DFT-r2SCAN gives Ba1 O6 Sr1 Zr2 (space group Pmm2) (-1.5% equibiaxial strain in (001)) (remark: doubtful) a longest center-to-vertex distance in the O coordination polyhedron of 2.178 Å.
DFT (LDA) predicts that Nb2 O6 Sr1 Ta1 (space group Amm2) (-2% equibiaxial strain in (100)) has a longest center-to-vertex distance in the O coordination polyhedron of 2.147 Å and a lattice strain Δd/d_0 of the (100) planes of 2.021 %.
DFT-r2SCAN gives Hf1 O9 Pb3 Ti2 (space group Cmmm) (8 GPa) a longest center-to-vertex distance in the O coordination polyhedron of 2.045 Å and a ΔV/V_0 of -3.987 %.
DFT-PBEsol predicts that gamma-TaNO (under uniaxial strain of +0.8% in the [100] direction) has a longest center-to-vertex distance in the O coordination polyhedron of 1.975 Å and an average Poisson strain of -0.240 %.
DFT-PBEsol gives Ga1 In3 O6 (space group Pm) (under uniaxial strain of +3% in the [100] direction) a longest center-to-vertex distance in the O coordination polyhedron of 2.358 Å and an average Poisson strain of -1.075 %.
DFT-PBEsol predicts that As3 La1 O8 (space group Cm) (3 GPa) has a longest center-to-vertex distance in the O coordination polyhedron of 2.159 Å and a ΔV/V_0 of -10.96 %.
DFT-PBE gives orthorhombic lanthanum indium oxide a longest center-to-vertex distance in the O coordination polyhedron of 2.496 Å.
DFT-PBE gives hafnium(IV) oxide (space group Pca21) a longest center-to-vertex distance in the O coordination polyhedron of 2.266 Å.
DFT-PBE predicts that Hf1 O8 Sn3 (space group Pm) (under uniaxial strain of +1.6% in the [100] direction) has a longest center-to-vertex distance in the O coordination polyhedron of 2.156 Å and an average Poisson strain of -0.062 %.
DFT-PBE predicts that Zn2As2O7 (space group C2/m) (+1% biaxial strain in the (100) plane) has a longest center-to-vertex distance in the O coordination polyhedron of 1.747 Å and a lattice strain Δd/d_0 of the (100) planes of -1.065 %.
DFT-PBE predicts that As1 Nb1 O10 Ta2 (space group Amm2) has a longest center-to-vertex distance in the O coordination polyhedron of 2.002 Å.
DFT-PBEsol gives Al2 Ga1 In1 O6 (space group Cm) (+1.5% equibiaxial strain in (010)) a longest center-to-vertex distance in the O coordination polyhedron of 2.205 Å and a lattice strain Δd/d_0 of the (010) planes of -0.830 %.
DFT-PBEsol predicts that TaTiV2O8 (space group Cm) (-3% biaxial strain in the (001) plane) has a longest center-to-vertex distance in the O coordination polyhedron of 2.323 Å and a lattice strain Δd/d_0 of the (001) planes of 2.791 %.
DFT-PBEsol predicts that Cd2 Mn1 O4 (space group Fmmm) (5 GPa) has a longest center-to-vertex distance in the O coordination polyhedron of 2.157 Å and a ΔV/V_0 of -2.618 %.
DFT-PBEsol predicts that O8 Si3 Sn1 (space group C2) (+3% equibiaxial strain in (001)) has a longest center-to-vertex distance in the O coordination polyhedron of 1.635 Å and a lattice strain Δd/d_0 of the (001) planes of 0.059 %.
rev-vdW-DF2 gives In1 O6 Pb2 V1 (space group Pmm2) (+1% equibiaxial strain in (001)) a longest center-to-vertex distance in the O coordination polyhedron of 2.361 Å and a lattice strain Δd/d_0 of the (001) planes of -1.666 %.